DFT results

monoclinic ZrO2(010) sandwiched between TiN(001) electrodes with an excess of 5.5 O atoms/nm², Mg on Zr's site (3.2 Å into the monoclinic ZrO2(010) from the electrode's outer plane; nearest its centre are Mg at 0.0 Å, O at 2.0 Å and O at 2.0 Å) in a stack / PBEsol on r²SCAN geometries (remark: atoms' shifts narrowly missed their lab check; one small model of the interface; includes a wider rearrangement of the stack) / initial-state N 1s binding-energy shift caused by the defect (one atom 3.5 Å from the defect's centre): -0.24 eV / initial-state Zr 3d binding-energy shift caused by the defect (one atom 3.6 Å from the defect's centre): -0.17 eV / initial-state O 1s binding-energy shift caused by the defect (one atom 3.6 Å from the defect's centre): -0.08 eV
single H substituting for one O in amorphous Ga–Zn oxide of composition Ga:Zn = 5:1, mean over sites / HSE06 (relaxed in HSE06) + transition-state theory with r²SCAN prefactors (remark: a learned potential made the glass; not checked against measurements) / log10 of the lowest-barrier hop's rate per second (charge +1, H moves among the metals, at 250 °C): -1.4 / log10 of the lowest-barrier hop's rate per second (charge +1, H moves among the metals, at 400 °C): 1.8
gas-phase dissociative ionization e⁻ + GeMe3(NiPr2) → GeMe3⁺ + NiPr2 + 2 e⁻ / B2GP-PLYP-D3(BJ)//ωB97X-D3(BJ) (remark: not checked against measurements) / thermochemical threshold energy at 0 K: 9.43 eV
zinc blende Al0.67Sc0.33N with Ca on 4.17% of the cation sites and Hf on 4.17% of the cation sites, stress-free, one quasi-random Al28Sc16Hf2Ca2N48 cell / r²SCAN+rVV10 / volume per cation site: 24.15 Å³
the reaction Al(CH3CH(CH2)CH3)3* → Al(CH3CH(CH2)CH3)2* + CH3CH(CH2)CH3* on Al-terminated RuAl(100) precovered with 1.2 chd per nm², 1.61 nm² cell, chd: 1,3-cyclohexadiene / harmonic transition-state theory on RPBE//rev-vdW-DF2 (remark: the path may rise further; any barrier to entering the layer is left out; only an estimate, as no saddle converged; may be too fast, as any rise to the separated fragments isn't counted) / log10 of the reaction probability per collision from the gas (300 °C, if the layer doesn't block it): -15.7
the reaction SiH4* → SiH3* + H* on Si-terminated IrSi(011) (axes b < a < c) precovered with 2.5 CH2CHCH2 per nm², 1.57 nm² cell / RPBE//rev-vdW-DF2 (remark: the reactant is unbound in this method, so this means little) / activation barrier from the adsorbed reactant: 0.60 eV
hexagonal lanthana in P-3m1, #164, Hf_La–F_O center, charge -1, spin 1/2, on the O site with 6 La at a mean 2.73 Å, about C1 symmetry, nucleus: Hf with 5 O at 2.04 to 2.13 Å, part of the defect, 4.2 Å from the atom with the most spin / DFT-HSE06 (remark: the cell is far too small for this state; the isotropic part lacks core polarization) / principal ¹⁷⁷Hf hyperfine value (smallest in size): -0.30 MHz / principal ¹⁷⁷Hf hyperfine value (middle in size): -0.43 MHz / principal ¹⁷⁷Hf hyperfine value (largest in size): 2.81 MHz
lone Os ad-atom on Pt(100) / transition-state theory on r²SCAN+rVV10 (remark: this method missed its lab check on barriers; the adatom is metastable, as it's lower once it enters or rearranges the surface; the prefactor is assumed, and may be tenfold off) / rate per path of exchange with a surface atom (25 °C): 2.4e+09 s⁻¹ / rate per path of exchange with a surface atom (100 °C): 9.7e+09 s⁻¹ / rate per path of exchange with a surface atom (250 °C): 4.9e+10 s⁻¹ / rate per path of exchange with a surface atom (400 °C): 1.2e+11 s⁻¹
Si dangling bond (backed by three O) with added F near the interface of nitrided SiO2 on Si(110), 6.1 Å into the amorphous SiO2 from interface 1 / HISS (remark: one site in one model; the site was built around H, so may be tight; a lower structure may be missing; not checked against measurements) / binding energy (positive if bound) relative to a free F atom (charge 0 before and after): 7.07 eV / binding energy (positive if bound) relative to a free F atom (Fermi level at the VBM of Si): 6.49 eV / binding energy (positive if bound) relative to a free F atom (Fermi level at mid-gap of Si): 7.07 eV / binding energy (positive if bound) relative to a free F atom (Fermi level at the CBM of Si): 7.07 eV
amorphous In-Ga-Zn oxide (In:Ga:Zn = 1:3:2), Ga atom (bonded to 4 O; 3.55 Å from the defect) (the higher in shift of 2 such) at interstitial H (charge +1; as a hydroxyl; nearest metals Zn at 2.4 Å, In at 2.5 Å, Zn at 2.6 Å, Ga at 2.8 Å and Zn at 3.5 Å) / DFT-r2SCAN (remark: not checked against measurements; a learned potential made the glass; without the cell's charged background, about 0.2 eV higher per unit of positive charge; with the core hole its sign may differ) / initial-state Ga 1s binding-energy shift (relative to its element's mean in the defect-free film): 0.01 eV / initial-state Ga 1s binding-energy shift (relative to the same atom without the defect): 0.05 eV
bare bixbyite Y2O3(111), ligand transfer O* + MoF6 → O-MoF5* + F*, which hands F to a top Y atom (originally bonded to 5 O), 1.94 nm² cell / transition-state theory on RPBE//r²SCAN+rVV10 (remark: not checked against measurements; a higher saddle may lie on the way; the barrier may be largely the molecule's release from another site) / log10 of the rate constant of crossing the barrier in s⁻¹ (from the adsorbed state, 150 °C): 3.4 / log10 of the rate constant of crossing the barrier in s⁻¹ (from the adsorbed state, 250 °C): 5.3 / log10 of the rate constant of crossing the barrier in s⁻¹ (from the adsorbed state, 350 °C): 6.6
reaction Ti(N(CH3)2)3(Cp)* → Ti(cyclo[CCHCHCHCH])(N(CH3)2)3* + H* on Si-terminated C54-TiSi2(111) precovered with 2.8 (Cp) per nm², 1.82 nm² cell / RPBE//rev-vdW-DF2 (remark: the clean surface was searched harder than the layer; it binds differently on the clean surface) / energy of the transition state less that on the clean surface, both relative to the gas: 1.75 eV